Calculated properties

Sb<sub>2</sub>Se<sub>2</sub>Te, isolated sheet, +1.5% in-plane biaxial strain by HSEsol (remark: doubtful) => electron affinity χ 4.6 eV
GeSi<sub>3</sub> (C2/m, monoclinic), (100) surface, slab thickness 12.6 Å, H-passivated by AM05 => IP 4.5 eV
InAlPAs (Pm) by PBEsol => cell volume per atom 24 Å3/atom
SnGe<sub>2</sub>S<sub>6</sub> (C2, monoclinic) by PBEsol => formation energy from the elements -0.3 eV atom⁻¹
SnSiO4 (Cmmm), (010) surface, 6.4 Å film by PBE (remark: doubtful: it includes the strain energy of another functional's geometry) => surface formation energy 0.8 J m-2
Ta<sub>2</sub>Si (ditantalum silicide) (I4/mcm, tetragonal), (101) surface, film 7.8 angstroms in thickness by PET-OMAD-S (machine-learned potential) => surface formation energy 2.7 J m-2
TiNb<sub>2</sub>Mo<sub>2</sub>N<sub>5</sub> (P3m1, trigonal) by PBE => near-Fermi-level density of states (DOS, window half-width ≈ 0.4 eV) 0.395 states/eV per atom
La<sub>3</sub>Sc (Imm2, orthorhombic), Hf-on-Sc substitution, Hf doping level: 20% by r2SCAN => near-Fermi-level density of states (DOS, window half-width ≈ 0.4 eV) 1.540 states/eV per atom